compound  space group  system  method  result
tetragonal BaZnIn6  P4/mmm  neutral Ba vacancy (V_Ba), 32-atom cell  r2SCAN+rVV10  near-Fermi-level density of states (DOS, window half-width ≈ 0.4 eV) 0.295 states/eV per atom
triclinic Y2C2Se  P-1  substitutional B impurity at the C site (B_C) (site 2 of 2), 1 in 12  r2SCAN  near-Fermi-level density of states (DOS, window half-width ≈ 0.4 eV) 0.275 states/eV per atom
trigonal TiRhP  P31m  -  LDA  near-Fermi-level density of states (DOS, window half-width ≈ 0.4 eV) 0.693 states/eV per atom
tetragonal CaRh2GaSi  I4mm  substitutional In impurity at the Ga site (In_Ga), 1 in 5  r2SCAN  near-Fermi-level density of states (DOS, window half-width ≈ 0.4 eV) 0.381 states/eV per atom
cubic CrRh7  Fm-3m  -  HSE06  near-Fermi-level density of states (DOS, window half-width ≈ 0.4 eV) 0.767 states/eV per atom; degree of spin polarisation around E_F 11.17 %; maximum local spin moment 3.388 μB
trigonal HfZr4NbN6  P3m1  substitutional P impurity at the N site (P_N) (site 6 of 6), 1 in 18  r2SCAN  near-Fermi-level density of states (DOS, window half-width ≈ 0.4 eV) 0.328 states/eV per atom
tetragonal RuCoNi2Si8  I4/mmm  neutral antisite Ni on the Si sublattice (Ni_Si) (site 2 of 2), 24-atom cell  HSE06  near-Fermi-level density of states (DOS, window half-width ≈ 0.4 eV) 0.279 states/eV per atom
orthorhombic Nb2CN  Imm2  substitutional S impurity at the N site (S_N), 25% S  optB88-vdW  near-Fermi-level density of states (DOS, window half-width ≈ 0.4 eV) 0.461 states/eV per atom
rhombohedral Pd3In2S2  R-3m  substitutional Se impurity at the S site (Se_S), 1 in 8  PBEsol  near-Fermi-level density of states (DOS, window half-width ≈ 0.4 eV) 0.429 states/eV per atom
cubic MnNi7  Fm-3m  -  r2SCAN  near-Fermi-level density of states (DOS, window half-width ≈ 0.4 eV) 0.914 states/eV per atom; degree of spin polarisation around E_F -65.12 %; maximum local spin moment 3.586 μB
VRh3  Pm-3m  Sb substituting for Rh, 1 in 24  HSE06  near-Fermi-level density of states (DOS, window half-width ≈ 0.4 eV) 0.443 states/eV per atom
Hf2ZrN  Cmmm  C substituting for N, 1 in 9  HSE06  near-Fermi-level density of states (DOS, window half-width ≈ 0.4 eV) 0.393 states/eV per atom
NbW  P4/nmm  -  MS2  near-Fermi-level density of states (DOS, window half-width ≈ 0.4 eV) 0.686 states/eV per atom
tetragonal ScRuRh2B  P4/mmm  -  r2SCAN+rVV10  near-Fermi-level density of states (DOS, window half-width ≈ 0.4 eV) 0.538 states/eV per atom
ScNi2Au  P4/mmm  neutral Au-on-Ni antisite, 32-atom cell  HSE06  near-Fermi-level density of states (DOS, window half-width ≈ 0.4 eV) 0.318 states/eV per atom
monoclinic ordered Zr0.5Ti0.5Te2  P2/m  substitutional Cu impurity at the Ti site (Cu_Ti), 1 in 4  r2SCAN+SOC  near-Fermi-level density of states (DOS, window half-width ≈ 0.4 eV) 0.429 states/eV per atom